gas-phase oxidative-addition TS for Ir(CH$_{2}$CHCH$_{2}$)(CO)$_{3}$ + N$_{2}$H$_{4}$ → Ir(CH$_{2}$CHCH$_{2}$)(NH$_{2}$)$_{2}$(CO)$_{3}$, singlet-state reaction / ωB97X-D3(BJ) / N-N distance (breaking bond): 2.03 Å / N-N Mayer bond order (breaking bond): 0.51 / Ir-N distance (shorter forming bond): 2.00 Å / Ir-N Mayer bond order (shorter forming bond): 0.77 / Ir-N distance (longer forming bond): 2.43 Å / Ir-N Mayer bond order (longer forming bond): 0.53